{"formula": "CoFe3Si4", "sg": "P21, No. 4", "xc": "DFT-r2SCAN", "shear modulus G [GPa]": 152, "Young's modulus E [GPa]": 369}
{"formula": "zinc-blende Sn0.5Ge0.5", "xc": "DFT-r2SCAN", "shear modulus G [GPa]": 36, "Young's modulus E [GPa]": 89}